Computed values

DFT-r2SCAN run on Na2PtH6 (No. 162) finished: net magnetic moment μ = 0.00 μB/atom
DFT-r2SCAN run on AcZnPO (No. 129) finished: net magnetic moment μ = 0.00 μB/atom
DFT-r2SCAN run on KSb2F7 (No. 12) finished: net magnetic moment μ = 0.00 μB/atom
r²SCAN+U run on CuNi4O8 (No. 166) finished: net magnetic moment μ = 0.08 μB/atom
r²SCAN+rVV10 run on NaCl·H2O (No. 51) finished: net magnetic moment μ = 0.00 μB/atom
r²SCAN+rVV10 run on KAgSe (Pnma) finished: net magnetic moment μ = 0.00 μB/atom
r²SCAN+rVV10 run on CrTiO3 (No. 161) finished: net magnetic moment μ = 0.40 μB/atom
DFT-PBE run on Ba3Al2Si2 (No. 71) finished: net magnetic moment μ = 0.00 μB/atom
DFT-r2SCAN run on YPt5P (No. 123) finished: net magnetic moment μ = 0.00 μB/atom
DFT-r2SCAN run on NaLi2F3 (No. 36) finished: net magnetic moment μ = 0.00 μB/atom
DFT-r2SCAN run on EuAl2S4 (Cccm) (remark: the magnetic order is undecided) finished: net magnetic moment μ = 1.00 μB/atom
DFT-HSE06 run on CsNaThF6 (No. 216) finished: net magnetic moment μ = 0.00 μB/atom
r²SCAN+rVV10 run on B8Se12S3I6 (No. 11) finished: net magnetic moment μ = 0.00 μB/atom
DFT-r2SCAN run on Mn2CuBe6 (P-3m1) finished: net magnetic moment μ = 0.00 μB/atom
DFT-r2SCAN run on LaPtAl (No. 129) finished: net magnetic moment μ = 0.00 μB/atom
DFT-r2SCAN run on rutile NbO2 finished: net magnetic moment μ = 0.00 μB/atom